Computed values

LiCu2VS3Se [Cm] by PBEsol (remark: doubtful) => mean electronic dielectric constant ε∞ 5.989, polarization-averaged long-wavelength refractive index 2.447
Ba2Y2Ag2S2Te3Se [Cm] by PBEsol (remark: doubtful) => mean electronic dielectric constant ε∞ 8.613, polarization-averaged long-wavelength refractive index 2.935
NaLi2AcP2 [P-3m1], -4.5% biaxial strain in the (0001) plane by r2SCAN+D3(BJ) (remark: doubtful) => mean electronic dielectric constant ε∞ 9.025, polarization-averaged long-wavelength refractive index 3.004
Rb₂SeCl₄I₂ [I4/mmm, no. 139] by r2SCAN => mean electronic dielectric constant ε∞ 4.222, polarization-averaged long-wavelength refractive index 2.055
CsCaBr₂Cl [Cmmm, no. 65] by r2SCAN => mean electronic dielectric constant ε∞ 2.800, polarization-averaged long-wavelength refractive index 1.673
LiC2HO2 [P-1], +3% uniaxial strain along [100], other dimensions held by r2SCAN+D3(BJ) => mean electronic dielectric constant ε∞ 2.607, polarization-averaged long-wavelength refractive index 1.615
Zn2Sb2O7 [C2/c] by r2SCAN+D3(BJ) => mean electronic dielectric constant ε∞ 3.607, polarization-averaged long-wavelength refractive index 1.899
LiIBr₂ [P6₃/mmc, no. 194], uniaxially strained by +2% along [1-100], zero transverse strain by PBEsol (remark: doubtful) => mean electronic dielectric constant ε∞ 5.015, polarization-averaged long-wavelength refractive index 2.239
Be₃MgCd₂Se₆ [C2, no. 5] by r2SCAN => mean electronic dielectric constant ε∞ 5.704, polarization-averaged long-wavelength refractive index 2.388
Mg₂CdZnSe₄ [R3m, no. 160] by r2SCAN+D3(BJ) (remark: doubtful) => mean electronic dielectric constant ε∞ 7.754, polarization-averaged long-wavelength refractive index 2.785
Y₄N₂Br₃Cl₃ [Cm, no. 8] by r2SCAN => mean electronic dielectric constant ε∞ 3.793, polarization-averaged long-wavelength refractive index 1.948
KSbS₂ [P-3m1, no. 164] by PBEsol (remark: doubtful) => mean electronic dielectric constant ε∞ 8.826, polarization-averaged long-wavelength refractive index 2.971